Ag3MoO3F3 in R3 by r2SCAN (remark: without LO-TO splitting) → highest zone-center phonon frequency 853 cm-1